Ba4CoAu (C2/m) was studied in LDA, where its formation energy per atom equals 0.04 eV/atom.